First-principles data

Q: What does r2SCAN+rVV10 give for the (001) surface plane of Mn3Si4 (I4/mmm) (9.2 Å film) (remark: doubtful: it includes the strain energy of another functional's geometry)?
A: The surface formation energy is 2.68 J/m².

Q: What does PBEsol give for the (010) surface plane of K2PtSb2 (Cmcm) (14.5 Å film)?
A: The surface formation energy is 0.17 J/m².

Task: estimate the PBEsol result for the (010) surface plane of GaAlTe3 (Cc) (12.6 Å film).
Answer: surface formation energy 0.38 J/m²

Q: What does r²SCAN give for the (001) surface plane of Mn5Co6Si (Immm) (5.9 Å film) (remark: doubtful)?
A: The surface formation energy is 2.67 J/m².

Q: What does r2SCAN+D3(BJ) give for the (001) surface plane of Sc6Ag5Sn (Immm) (14.4 Å film)?
A: The surface formation energy is 1.54 J/m².

Q: What does r2SCAN+rVV10 give for the (10-10) surface plane of MnPtF6 (R-3) (6.0 Å film) (remark: not the ground state; doubtful: it includes the strain energy of another functional's geometry)?
A: The surface formation energy is 0.58 J/m².

Task: estimate the PBEsol result for the (100) surface plane of CaAg2SnS4 (I-42m) (6.1 Å film).
Answer: surface formation energy 0.64 J/m²

Q: What does HSE06 give for the (100) surface plane of BaMgAgGe2 (I-4m2) (4.5 Å film) (remark: doubtful: it includes the strain energy of another functional's geometry)?
A: The surface formation energy is 0.81 J/m².

Q: What does MACE-MPA-0 (machine-learned potential) give for the (11-20) surface plane of Hf2NbMoC4 (R3m) (4.8 Å film)?
A: The surface formation energy is 2.80 J/m².

Q: What does LDA give for the (010) surface plane of HgZnS2 (Pmn21) (8.0 Å film) (remark: doubtful: it includes the strain energy of another functional's geometry)?
A: The surface formation energy is 0.47 J/m².

Task: estimate the PET-OMat-S (machine-learned potential) result for the (101) surface plane of Zr3Mn2Zn (P4/mmm) (12.1 Å film).
Answer: surface formation energy 1.69 J/m²

Task: estimate the r²SCAN result for the (001) surface of MgB2C2 (Pnnm) (8.3 Å film).
Answer: surface formation energy 2.61 J/m²

Q: What does LDA give for the (10-11) surface plane of Ti7Cr6 (R-3m) (4.1 Å film) (remark: doubtful: it includes the strain energy of another functional's geometry)?
A: The surface formation energy is 2.77 J/m².

Task: estimate the PBEsol result for the (11-20) surface plane of WTi2SiC4 (P3m1) (8.1 Å film) (remark: doubtful: the cell isn't fully relaxed).
Answer: surface formation energy 2.03 J/m²

Q: What does PET-OMAD-S (machine-learned potential) give for the (010) surface of BaCu2Te2 (Pnma) (6.6 Å film)?
A: The surface formation energy is 0.48 J/m².

Task: estimate the HSEsol result for the (11-20) surface of CaMgAu2 (R-3m) (7.0 Å film) (remark: doubtful: it includes the strain energy of another functional's geometry).
Answer: surface formation energy 0.89 J/m²